ScIn4N5 (I4/m, #87), (100) face, film thickness 14.6 Å by PBEsol -> ionisation energy 4.4 eV
Cu2CdGeSSe3 (Cm, #8), (010) face, film thickness 12.0 Å by HSEsol -> ionisation energy 6.0 eV
SnTaO3 (C2, #5), (100) face, film thickness 10.3 Å by HSE12 -> ionisation energy 6.1 eV
K3BAs2 (C2/c, #15), (110) face, film thickness 19.0 Å by HSE06 -> ionisation energy 3.2 eV
InGaAl2P4 (I-42m), (100) surface, 8.4 Å film by optB88-vdW -> ionisation energy 5.5 eV
Hg5SeTe4 (I-4, #82), (100) face, film thickness 10.2 Å by HSE06 -> ionisation energy 5.8 eV
BaSiTe3 (P-1, #2), (010) face, film thickness 7.7 Å by HSE12 -> ionisation energy 5.7 eV
BaCaZnAs2 (Cmc21, #36), (110) face, film thickness 16.7 Å by PBEsol -> ionisation energy 2.9 eV
TiIrGe (Pnma), (010) surface, 7.9 Å film by HSE06 -> ionisation energy 4.6 eV
Nb2W2O11 (R-3m, #166), two-dimensional structure, 1 ML by HSEsol -> ionisation energy 10.1 eV
ZnBi2O6 (P-31m), (11-20) surface, 10.9 Å film by r2SCAN+D3(BJ) -> ionisation energy 8.1 eV
Zn3S2Se (P31m), (10-10) surface, 17.3 Å film by MS-B86bl -> ionisation energy 5.9 eV